According to PBE0-D3(BJ)/SMD//B3LYP-D4, the aqueous cleavage of the Y-O bond of Y(OH)F(H2O)-OY(OH)2(H2O) (a cluster model of Y2O3) by HCl (3 further explicit waters, etchant at 1 mol/L, its parts already together, a path on which the metal first binds the new group) (remark: this method missed its lab check; includes the metal's uptake of water; the metal may hold too few waters; forms with a further bridge, which can be much lower, were left out) has a Gibbs energy of the reactant complex relative to the separated reactants (25 °C) of -124.7 kJ/mol and a Gibbs energy of the first transition state relative to the separated reactants (Y-Cl forms, 25 °C) of -101.2 kJ/mol.

At the ωB97M-V/C-PCM//B3LYP-D4 level, the aqueous cleavage of the Si-O bond of Si(C(CH3)3)(CH3)2-OSiH3 (a cluster model of a silylated oxide or low-k film) by OH⁻ (explicit solvation by 3 further H2O, 1 mol dm⁻³ etchant, by an associative mechanism) (remark: this method missed its lab check) shows a Gibbs energy of the reactant complex relative to the separated reactants (25 °C) of 40.8 kJ/mol, a Gibbs energy of the first transition state relative to the separated reactants (Si-O forms, 25 °C) of 85.8 kJ/mol, a Gibbs energy of the intermediate relative to the separated reactants (adduct, 25 °C) of 76.6 kJ/mol, a Gibbs energy of the second transition state relative to the separated reactants (Si-O breaks, 25 °C) of 87.6 kJ/mol and a Gibbs energy of the product complex relative to the separated reactants (25 °C) of 4.9 kJ/mol.

At the ωB97M-V/SMD//B3LYP-D4 level, scission of the In-O linkage in In(OH)₂(H₂O)-OZn(OH)(H₂O)₂, a cluster model for an oxide containing In, Ga, Zn or Sn such as IGZO or ITO, by HF in water (3 added explicit waters, c(etchant) = 1 mol/L, via initial addition of the new group to the metal) (remark: this method missed its lab check; includes the metal's uptake of water; the metal may hold too few waters; forms with a further bridge, which can be much lower, were left out) shows a Gibbs energy of the reactant complex relative to the separated reactants (25 °C) of -42.1 kJ/mol, a Gibbs energy of the first transition state relative to the separated reactants (In-F forms, 25 °C) of -21.3 kJ/mol, a Gibbs energy of the intermediate relative to the separated reactants (with the bond whole and a new group other than water on the metal, 25 °C) of -45.2 kJ/mol, a Gibbs energy of the second transition state relative to the separated reactants (In-O breaks, 25 °C) of -10.5 kJ/mol and a Gibbs energy of the product complex relative to the separated reactants (25 °C) of -28.3 kJ/mol.

At the ωB97M-V/C-PCM//B3LYP-D4 level, Si(CH₂Cl)(CH₃)₂-OSiH₃ (a model compound for silanized oxides or low-k films) undergoing Si–O cleavage by HF₂⁻ in aqueous medium (explicit solvation by 3 further H2O, 1 mol dm⁻³ etchant, by an associative mechanism) (remark: this method missed its lab check) shows a Gibbs energy of the reactant complex relative to the separated reactants (25 °C) of 35.2 kJ/mol, a Gibbs energy of the first transition state relative to the separated reactants (Si-F forms and 2 H transfers, 25 °C) of 81.1 kJ/mol, a Gibbs energy of the intermediate relative to the separated reactants (adduct, 25 °C) of 75.5 kJ/mol and a Gibbs energy of the product complex relative to the separated reactants (25 °C) of 43.7 kJ/mol.

At the ωB97M-V/C-PCM//B3LYP-D4 level, the aqueous cleavage of the Si-N bond of Si(NHSiH₃)₂(NH₂)-NH₂ (a cluster model of silicon nitride) by the HO₂⁻ anion with its O-O bond intact (explicit solvation by 3 further H2O, 1 mol dm⁻³ etchant, by an associative mechanism) (remark: this method missed its lab check) shows a Gibbs energy of the reactant complex relative to the separated reactants (25 °C) of 29.0 kJ/mol, a Gibbs energy of the first transition state relative to the separated reactants (Si-O forms, 25 °C) of 42.3 kJ/mol, a Gibbs energy of the first intermediate relative to the separated reactants (adduct, 25 °C) of 23.6 kJ/mol, a Gibbs energy of the second transition state relative to the separated reactants (H transfer, 25 °C) of 38.7 kJ/mol, a Gibbs energy of the second intermediate relative to the separated reactants (adduct, 25 °C) of 18.9 kJ/mol and a Gibbs energy of the third intermediate relative to the separated reactants (adduct, 25 °C) of 23.1 kJ/mol.

At the ωB97M-V/C-PCM//B3LYP-D4 level, HCl-induced splitting of Zn(OH)(H₂O)₂-TeH (ZnTe model cluster) at its Zn–Te bond under aqueous conditions (pathway with the new ligand coordinating to the metal first, 3 additional explicit waters, preformed etchant complex at 1 mol/L) (remark: this method missed its lab check; includes the metal's uptake of water; the metal may hold too few waters) shows a Gibbs energy of the reactant complex relative to the separated reactants (25 °C) of -72.3 kJ/mol, a Gibbs energy of the first transition state relative to the separated reactants (Zn-Cl forms, 25 °C) of -63.8 kJ/mol, a Gibbs energy of the intermediate relative to the separated reactants (with the bond whole and a new group other than water on the metal, 25 °C) of -90.0 kJ/mol and a Gibbs energy of the product complex relative to the separated reactants (25 °C) of -57.5 kJ/mol.

At the PBE0-D3(BJ)/SMD//B3LYP-D4 level, Si–Ge scission in SiGe by F⁻(aq) with NH₄⁺(aq) (cluster model: SiH(GeH₃)₂-GeH₃) (3 additional explicit water molecules, 1 M preassociated etchant, associative pathway) (remark: this method missed its lab check) shows a Gibbs energy of the reactant complex relative to the separated reactants (25 °C) of 28.0 kJ/mol, a Gibbs energy of the first intermediate relative to the separated reactants (adduct, 25 °C) of 61.6 kJ/mol, a Gibbs energy of the second intermediate relative to the separated reactants (with the bond broken and a new group on the center, 25 °C) of 89.2 kJ/mol, a Gibbs energy of the third transition state relative to the separated reactants (Si-O forms and H transfer, 25 °C) of 104.0 kJ/mol and a Gibbs energy of the product complex relative to the separated reactants (25 °C) of 18.5 kJ/mol.

According to r2SCAN-D4/SMD//B3LYP-D4, the neutral aqueous hydrolysis of Si(OH)₃-F at the Si–F bond (associative reaction in pure water with 6 more waters included explicitly) (remark: this method missed its lab check) has a Gibbs energy of the reactant complex relative to the separated reactants (25 °C) of -5.8 kJ/mol, a Gibbs energy of the first transition state relative to the separated reactants (Si-O forms, 25 °C) of 29.8 kJ/mol, a Gibbs energy of the first intermediate relative to the separated reactants (adduct, 25 °C) of 23.6 kJ/mol, a Gibbs energy of the second intermediate relative to the separated reactants (adduct, 25 °C) of 33.6 kJ/mol, a Gibbs energy of the third transition state relative to the separated reactants (Si-F breaks, 25 °C) of 54.3 kJ/mol and a Gibbs energy of the product complex relative to the separated reactants (25 °C) of 11.6 kJ/mol.

According to LC-ωPBE-D3(BJ)/SMD//B3LYP-D4, the aqueous cleavage of the Si-Si bond of Si(OH)3-Si(OH)3 (a cluster model of silicon) by HF (3 further explicit waters, etchant at 1 mol/L, associative path) (remark: this method missed its lab check) has a Gibbs energy of the reactant complex relative to the separated reactants (25 °C) of 21.7 kJ/mol, a Gibbs energy of the first transition state relative to the separated reactants (Si-F forms, 25 °C) of 54.8 kJ/mol, a Gibbs energy of the first intermediate relative to the separated reactants (adduct, 25 °C) of 41.8 kJ/mol, a Gibbs energy of the second transition state relative to the separated reactants (Si-Si breaks, 25 °C) of 101.2 kJ/mol, a Gibbs energy of the second intermediate relative to the separated reactants (with the bond broken and a new group on the center, 25 °C) of 75.2 kJ/mol and a Gibbs energy of the third transition state relative to the separated reactants (2 H transfers, 25 °C) of 77.2 kJ/mol.

At the LC-ωPBE-D3(BJ)/SMD//B3LYP-D4 level, the Si etch reaction in which HF₂⁻(aq) accompanied by NH₄⁺(aq) cleaves the Si-Si bond of the model cluster SiH₂F-SiH₃ (3 additional explicit water molecules, 1 M preassociated etchant, associative pathway) (remark: this method missed its lab check) shows a Gibbs energy of the reactant complex relative to the separated reactants (25 °C) of 19.7 kJ/mol, a Gibbs energy of the first transition state relative to the separated reactants (Si-F forms and 2 H transfers, 25 °C) of 29.6 kJ/mol, a Gibbs energy of the first intermediate relative to the separated reactants (adduct, 25 °C) of 12.6 kJ/mol, a Gibbs energy of the second transition state relative to the separated reactants (Si-Si breaks, 25 °C) of 89.2 kJ/mol, a Gibbs energy of the second intermediate relative to the separated reactants (with the bond broken and a new group on the center, 25 °C) of 87.4 kJ/mol and a Gibbs energy of the third transition state relative to the separated reactants (Si-O forms and 3 H transfers, 25 °C) of 85.9 kJ/mol.

According to PBE0-D3(BJ)/SMD//B3LYP-D4, H₃PO₄-induced splitting of AlCl₂(H₂O)-NHAl(OH)₂(H₂O) (AlN model cluster) at its Al–N bond under aqueous conditions (3 added explicit waters, c(etchant) = 1 mol/L, via initial addition of the new group to the metal) (remark: this method missed its lab check; includes the metal's uptake of water; the metal may hold too few waters; forms with a further bridge, which can be much lower, were left out) has a Gibbs energy of the reactant complex relative to the separated reactants (25 °C) of -27.6 kJ/mol, a Gibbs energy of the first transition state relative to the separated reactants (Al-O forms, 25 °C) of -0.9 kJ/mol, a Gibbs energy of the intermediate relative to the separated reactants (with the bond whole and a new group other than water on the metal, 25 °C) of -43.9 kJ/mol, a Gibbs energy of the second transition state relative to the separated reactants (Al-N breaks, 25 °C) of 12.5 kJ/mol and a Gibbs energy of the product complex relative to the separated reactants (25 °C) of -105.7 kJ/mol.

According to LC-ωPBE-D3(BJ)/SMD//B3LYP-D4, acidic Ge–Si hydrolysis (cluster: GeH(SiH₃)₂-SiH₃, model for: SiGe, etchant: aq. H₃O⁺) (1 M etchant, +3 explicit H2O, direct reaction, no adduct formed) (remark: this method missed its lab check) has a Gibbs energy of the reactant complex relative to the separated reactants (25 °C) of 34.5 kJ/mol, a Gibbs energy of the transition state relative to the separated reactants (Ge-O forms, Ge-Si breaks and 2 H transfers, 25 °C) of 213.6 kJ/mol and a Gibbs energy of the product complex relative to the separated reactants (25 °C) of 54.9 kJ/mol.

According to ωB97M-V/C-PCM//B3LYP-D4, wet-etch cleavage of the Si-C bond of Si(OH)₃-C₆H₅ by OH⁻ in water (cluster stand-in for an as-deposited or plasma-exposed low-k film) (explicit solvation by 3 further H2O, 1 mol dm⁻³ etchant, by an associative mechanism) (remark: this method missed its lab check) has a Gibbs energy of the reactant complex relative to the separated reactants (25 °C) of -15.2 kJ/mol, a Gibbs energy of the first transition state relative to the separated reactants (Si-O forms, 25 °C) of 36.4 kJ/mol, a Gibbs energy of the intermediate relative to the separated reactants (adduct, 25 °C) of 18.4 kJ/mol, a Gibbs energy of the second transition state relative to the separated reactants (Si-C breaks and H transfer, 25 °C) of 94.6 kJ/mol and a Gibbs energy of the product complex relative to the separated reactants (25 °C) of -105.1 kJ/mol.

At the DLPNO-CCSD(T)/CBS//B3LYP-D4 plus ωB97M-V/SMD solvation level, the aqueous cleavage of the Si-N bond of SiF3-N(SiH3)2 (a cluster model of silicon nitride) by OH⁻ (no further explicit waters, etchant at 1 mol/L, associative path) (remark: this method missed its lab check; with so few waters the separated reactants lie too high, so the etchant seems too reactive) shows a Gibbs energy of the reactant complex relative to the separated reactants (25 °C) of 17.2 kJ/mol, a Gibbs energy of the intermediate relative to the separated reactants (adduct, 25 °C) of -129.0 kJ/mol, a Gibbs energy of the second transition state relative to the separated reactants (Si-N breaks and H transfer, 25 °C) of -34.3 kJ/mol and a Gibbs energy of the product complex relative to the separated reactants (25 °C) of -110.4 kJ/mol.

According to ωB97M-V/SMD//B3LYP-D4, the cleavage of the Si–Ge bond by aqueous OH⁻ in the SiH₂(GeH₃)-GeH₃ cluster model of SiGe (A-type (associative) path, +1 explicit H2O, 1 M etchant) (remark: this method missed its lab check; with so few waters the separated reactants lie too high, so the etchant seems too reactive) has a Gibbs energy of the reactant complex relative to the separated reactants (25 °C) of 25.6 kJ/mol, a Gibbs energy of the first transition state relative to the separated reactants (Si-O forms, 25 °C) of 38.7 kJ/mol, a Gibbs energy of the first intermediate relative to the separated reactants (adduct, 25 °C) of -10.5 kJ/mol, a Gibbs energy of the second transition state relative to the separated reactants (Si-Ge breaks, 25 °C) of 12.5 kJ/mol, a Gibbs energy of the second intermediate relative to the separated reactants (with the bond broken and a new group on the center, 25 °C) of -19.9 kJ/mol and a Gibbs energy of the third transition state relative to the separated reactants (H transfer, 25 °C) of -2.7 kJ/mol.

According to DLPNO-CCSD(T)/CBS//B3LYP-D4 plus ωB97M-V/SMD solvation, the aqueous cleavage of the Si-P bond of SiF3-PH2 (a cluster model of phosphorus-doped silicon) by HF (explicit solvation by 3 further H2O, 1 mol dm⁻³ etchant, by an associative mechanism) (remark: this method missed its lab check) has a Gibbs energy of the reactant complex relative to the separated reactants (25 °C) of 39.0 kJ/mol, a Gibbs energy of the first transition state relative to the separated reactants (Si-F forms and 2 H transfers, 25 °C) of 43.6 kJ/mol, a Gibbs energy of the first intermediate relative to the separated reactants (adduct, 25 °C) of 13.0 kJ/mol, a Gibbs energy of the second transition state relative to the separated reactants (2 H transfers, 25 °C) of 42.7 kJ/mol, a Gibbs energy of the second intermediate relative to the separated reactants (adduct, 25 °C) of -22.4 kJ/mol and a Gibbs energy of the third transition state relative to the separated reactants (Si-O forms, 25 °C) of -11.9 kJ/mol.

At the PBE0-D3(BJ)/SMD//B3LYP-D4 level, the aqueous oxidation of the Si-Si bond of Si(OH)2-Si on an edge of a ten-atom cage cut from silicon and capped with H, as on a (100) face (a cluster model of silicon) by H2O2 with F⁻ (3 further explicit waters, etchant at 1 mol/L, its parts already together, multistep oxidation) (remark: this method missed its lab check) shows a Gibbs energy of the reactant complex relative to the separated reactants (25 °C) of -8.4 kJ/mol, a Gibbs energy of the first transition state relative to the separated reactants (Si-F forms, 25 °C) of 36.5 kJ/mol, a Gibbs energy of the first intermediate relative to the separated reactants (adduct, 25 °C) of 17.1 kJ/mol, a Gibbs energy of the second transition state relative to the separated reactants (Si-Si breaks, 25 °C) of 26.2 kJ/mol, a Gibbs energy of the second intermediate relative to the separated reactants (with the bond broken and a new group on the center, 25 °C) of 6.4 kJ/mol and a Gibbs energy of the third transition state relative to the separated reactants (Si-O forms, O-O breaks and 2 H transfers, 25 °C) of 54.7 kJ/mol.

According to PBE0-D3(BJ)/SMD//B3LYP-D4, aqueous HF₂⁻ attack on the Si-H bond of Si(SiH₃)(OH)₂-H, a cluster model of silicon, in the presence of NH₄⁺ (3 additional explicit water molecules, 1 M preassociated etchant, associative pathway) (remark: this method missed its lab check) has a Gibbs energy of the reactant complex relative to the separated reactants (25 °C) of 10.9 kJ/mol, a Gibbs energy of the first transition state relative to the separated reactants (Si-F forms, 25 °C) of 48.5 kJ/mol, a Gibbs energy of the intermediate relative to the separated reactants (adduct, 25 °C) of 31.8 kJ/mol, a Gibbs energy of the second transition state relative to the separated reactants (Si-H breaks and 2 H transfers, 25 °C) of 55.4 kJ/mol and a Gibbs energy of the product complex relative to the separated reactants (25 °C) of -81.4 kJ/mol.

At the ωB97M-V/SMD//B3LYP-D4 level, aqueous Ge-O scission with F⁻ as the etching species (Ge(OGeH₃)₂(OH)-OGeH₃ cluster for GeO₂) (explicit solvation by 3 further H2O, 1 mol dm⁻³ etchant, by an associative mechanism) (remark: this method missed its lab check) shows a Gibbs energy of the reactant complex relative to the separated reactants (25 °C) of 24.5 kJ/mol, a Gibbs energy of the first transition state relative to the separated reactants (Ge-F forms, 25 °C) of 32.1 kJ/mol, a Gibbs energy of the first intermediate relative to the separated reactants (adduct, 25 °C) of 18.0 kJ/mol, a Gibbs energy of the second transition state relative to the separated reactants (2 H transfers, 25 °C) of 72.4 kJ/mol, a Gibbs energy of the second intermediate relative to the separated reactants (adduct, 25 °C) of 72.4 kJ/mol and a Gibbs energy of the third intermediate relative to the separated reactants (adduct, 25 °C) of 73.0 kJ/mol.

At the ωB97M-V/C-PCM//B3LYP-D4 level, the H₃PO₄-aided Si-O hydrolysis step in aqueous etching of Sn silicate (cluster model Si(OH)₃-OSn(OH)₃) (explicit solvation by 3 further H2O, 1 mol dm⁻³ etchant, by an associative mechanism) (remark: this method missed its lab check; includes the metal's uptake of water; the metal may hold too few waters; forms with a further bridge, which can be much lower, were left out) shows a Gibbs energy of the reactant complex relative to the separated reactants (25 °C) of -49.6 kJ/mol and a Gibbs energy of the first intermediate relative to the separated reactants (adduct, 25 °C) of 5.3 kJ/mol.

At the LC-ωPBE-D3(BJ)/SMD//B3LYP-D4 level, the aqueous cleavage of the Si-O bond of Si(CH3)2-O in the ring Si(CH3)2O(SiH2O)2 (a cluster model of a low-k organosilicate) by HF with H3O⁺ (3 further explicit waters, etchant at 1 mol/L, its parts already together, direct path with no adduct) (remark: this method missed its lab check) shows a Gibbs energy of the reactant complex relative to the separated reactants (25 °C) of 30.7 kJ/mol, a Gibbs energy of the transition state relative to the separated reactants (Si-F forms, Si-O breaks and 3 H transfers, 25 °C) of 87.6 kJ/mol and a Gibbs energy of the product complex relative to the separated reactants (25 °C) of 5.6 kJ/mol.

At the r2SCAN-D4/SMD//B3LYP-D4 level, the Ga(OH)₂(H₂O)-NHGa(OH)₂(H₂O) + H₂O₂(aq) Ga-N bond-cleavage step without O-O scission, on a cluster model of GaN (3 added explicit waters, c(etchant) = 1 mol/L, via initial addition of the new group to the metal) (remark: this method missed its lab check; includes the metal's uptake of water; the metal may hold too few waters; forms with a further bridge, which can be much lower, were left out) shows a Gibbs energy of the reactant complex relative to the separated reactants (25 °C) of -22.5 kJ/mol, a Gibbs energy of the intermediate relative to the separated reactants (with the bond whole and a new group other than water on the metal, 25 °C) of -17.6 kJ/mol and a Gibbs energy of the product complex relative to the separated reactants (25 °C) of -28.3 kJ/mol.

According to LC-ωPBE-D3(BJ)/SMD//B3LYP-D4, the aqueous cleavage of the Si-O bond of Si(CH₂CH₂CF₃)(OH)₂-OSiH₃ (a cluster model of a low-k film or a silane's monolayer) by HF with H₃O⁺ (3 additional explicit water molecules, 1 M preassociated etchant, associative pathway) (remark: this method missed its lab check) has a Gibbs energy of the reactant complex relative to the separated reactants (25 °C) of 25.9 kJ/mol, a Gibbs energy of the first transition state relative to the separated reactants (Si-F forms and 3 H transfers, 25 °C) of 76.1 kJ/mol, a Gibbs energy of the first intermediate relative to the separated reactants (adduct, 25 °C) of 37.5 kJ/mol, a Gibbs energy of the second transition state relative to the separated reactants (H transfer, 25 °C) of 56.7 kJ/mol, a Gibbs energy of the second intermediate relative to the separated reactants (adduct, 25 °C) of 50.4 kJ/mol and a Gibbs energy of the third intermediate relative to the separated reactants (adduct, 25 °C) of 50.5 kJ/mol.

At the LC-ωPBE-D3(BJ)/SMD//B3LYP-D4 level, aqueous Zr-O scission with F⁻ as the etching species (Zr(OH)₃-OZr(OH)₃ cluster for ZrO₂) (1 more explicit water molecule(s), etchant 1 M, mechanism in which the metal first takes up the new group) (remark: this method missed its lab check; includes the metal's uptake of water; the metal may hold too few waters; with so few waters the separated reactants lie too high, so the etchant seems too reactive; forms with a further bridge, which can be much lower, were left out) shows a Gibbs energy of the reactant complex relative to the separated reactants (25 °C) of -24.3 kJ/mol, a Gibbs energy of the first transition state relative to the separated reactants (Zr-F forms, 25 °C) of -13.8 kJ/mol, a Gibbs energy of the first intermediate relative to the separated reactants (with the bond whole and a new group other than water on the metal, 25 °C) of -84.8 kJ/mol, a Gibbs energy of the second transition state relative to the separated reactants (H transfer, 25 °C) of -29.3 kJ/mol, a Gibbs energy of the second intermediate relative to the separated reactants (with the bond whole and a new group other than water on the metal, 25 °C) of -79.9 kJ/mol and a Gibbs energy of the third transition state relative to the separated reactants (Zr-O breaks, 25 °C) of -23.2 kJ/mol.

According to ωB97M-V/SMD//B3LYP-D4, water attack that cleaves the Hf–N bond of the oxidized hafnium nitride surface model Hf(OH)₃-NHHf(OH)₃ in an aqueous medium (model with 3 extra explicit waters, bond hydrolysis in pure water) (remark: this method missed its lab check; includes the metal's uptake of water; the metal may hold too few waters; forms with a further bridge, which can be much lower, were left out) has a Gibbs energy of the reactant complex relative to the separated reactants (25 °C) of -180.9 kJ/mol, a Gibbs energy of the transition state relative to the separated reactants (Hf-N breaks, 25 °C) of -112.3 kJ/mol and a Gibbs energy of the product complex relative to the separated reactants (25 °C) of -206.9 kJ/mol.

According to PBE0-D3(BJ)/SMD//B3LYP-D4, the aqueous-phase hydrolysis of the Si-O linkage by H₃O⁺ in the Si(CH₃)(OH)₂-OSiH₃ cluster representing a low-κ organosilicate dielectric (explicit solvation by 6 further H2O, 1 mol dm⁻³ etchant, by an associative mechanism) (remark: this method missed its lab check; probably too high, as the hydronium must stay beside the bond) has a Gibbs energy of the reactant complex relative to the separated reactants (25 °C) of 9.3 kJ/mol, a Gibbs energy of the first transition state relative to the separated reactants (Si-O forms and H transfer, 25 °C) of 75.9 kJ/mol, a Gibbs energy of the intermediate relative to the separated reactants (adduct, 25 °C) of 77.3 kJ/mol, a Gibbs energy of the second transition state relative to the separated reactants (Si-O breaks, 25 °C) of 79.1 kJ/mol and a Gibbs energy of the product complex relative to the separated reactants (25 °C) of 30.4 kJ/mol.

According to PBE0-D3(BJ)/SMD//B3LYP-D4, the aqueous cleavage of the Si-N bond of Si(NH₂)₂(OH)-NH₂ (a cluster model of silicon nitride) by the HO₂⁻ anion with its O-O bond intact (explicit solvation by 3 further H2O, 1 mol dm⁻³ etchant, by an associative mechanism) (remark: this method missed its lab check) has a Gibbs energy of the reactant complex relative to the separated reactants (25 °C) of -3.6 kJ/mol, a Gibbs energy of the first transition state relative to the separated reactants (Si-O forms, 25 °C) of 39.0 kJ/mol, a Gibbs energy of the first intermediate relative to the separated reactants (adduct, 25 °C) of 20.6 kJ/mol, a Gibbs energy of the second transition state relative to the separated reactants (H transfer, 25 °C) of 27.3 kJ/mol, a Gibbs energy of the second intermediate relative to the separated reactants (adduct, 25 °C) of 7.2 kJ/mol and a Gibbs energy of the third transition state relative to the separated reactants (H transfer, 25 °C) of 7.7 kJ/mol.

At the ωB97M-V/C-PCM//B3LYP-D4 level, the aqueous B(OH)₂-OSi(OH)₃ + H2O reaction (B-O cleavage, borosilicate glass cluster model) (1 M etchant, no further explicit water, direct path not via an adduct) (remark: this method missed its lab check) shows a Gibbs energy of the reactant complex relative to the separated reactants (25 °C) of 8.0 kJ/mol, a Gibbs energy of the transition state relative to the separated reactants (B-O forms, B-O breaks and H transfer, 25 °C) of 151.7 kJ/mol and a Gibbs energy of the product complex relative to the separated reactants (25 °C) of 6.6 kJ/mol.

According to ωB97M-V/C-PCM//B3LYP-D4, Si-N scission by HF with H₃PO₄ (aqueous, SiCN modeled as the cluster Si(CH₃)₂(NH₂)-NHSiH₃) (3 additional explicit water molecules, 1 M preassociated etchant, associative pathway) (remark: this method missed its lab check) has a Gibbs energy of the reactant complex relative to the separated reactants (25 °C) of -14.2 kJ/mol, a Gibbs energy of the first transition state relative to the separated reactants (Si-F forms and H transfer, 25 °C) of 17.3 kJ/mol, a Gibbs energy of the first intermediate relative to the separated reactants (adduct, 25 °C) of -11.3 kJ/mol, a Gibbs energy of the second intermediate relative to the separated reactants (adduct, 25 °C) of -27.8 kJ/mol and a Gibbs energy of the product complex relative to the separated reactants (25 °C) of -40.9 kJ/mol.

According to ωB97M-V/SMD//B3LYP-D4, the aqueous cleavage of the Si-O bond of SiF3-OAs(OH)2 (a cluster model of arsenic-doped oxide) by water (helped by H3PO4) (explicit solvation by 3 further H2O, 1 mol dm⁻³ etchant, by an associative mechanism) (remark: this method missed its lab check) has a Gibbs energy of the reactant complex relative to the separated reactants (25 °C) of 18.3 kJ/mol.

According to LC-ωPBE-D3(BJ)/SMD//B3LYP-D4, the aqueous oxidation of the Ge-Ge bond of GeH2(OH)-GeH3 (a cluster model of germanium) by H2O2 with HCl (3 further explicit waters, etchant at 1 mol/L, its parts already together, multistep oxidation) (remark: this method missed its lab check) has a Gibbs energy of the reactant complex relative to the separated reactants (25 °C) of 14.1 kJ/mol, a Gibbs energy of the first intermediate relative to the separated reactants (adduct, 25 °C) of 18.5 kJ/mol, a Gibbs energy of the second transition state relative to the separated reactants (H transfer, 25 °C) of 25.7 kJ/mol, a Gibbs energy of the second intermediate relative to the separated reactants (adduct, 25 °C) of 22.0 kJ/mol, a Gibbs energy of the third transition state relative to the separated reactants (2 Ge-O bonds form, Ge-Ge breaks and O-O breaks, 25 °C) of 138.6 kJ/mol and a Gibbs energy of the product complex relative to the separated reactants (25 °C) of -371.2 kJ/mol.

According to PBE0-D3(BJ)/SMD//B3LYP-D4, F⁻-induced Si–O bond scission in Si(CH₃)(OH)₂–OSiH₃ (low-k SiCOH cluster model) in aqueous solution (no extra explicit H2O, [etchant] = 1 M, associative mechanism) (remark: this method missed its lab check; with so few waters the separated reactants lie too high, so the etchant seems too reactive) has a Gibbs energy of the reactant complex relative to the separated reactants (25 °C) of -42.2 kJ/mol, a Gibbs energy of the first transition state relative to the separated reactants (Si-F forms, 25 °C) of -5.5 kJ/mol, a Gibbs energy of the intermediate relative to the separated reactants (adduct, 25 °C) of -27.1 kJ/mol, a Gibbs energy of the second transition state relative to the separated reactants (Si-O breaks, 25 °C) of -3.0 kJ/mol and a Gibbs energy of the product complex relative to the separated reactants (25 °C) of -33.9 kJ/mol.